{"formula": "Hf3Os3BeSi2", "sg": "No. 189", "case": "species: Cu", "xc": "r2SCAN", "energy given off on taking up solid Cu [eV per Cu atom]": 0, "mass that the first step takes up as Cu [%]": 0.0}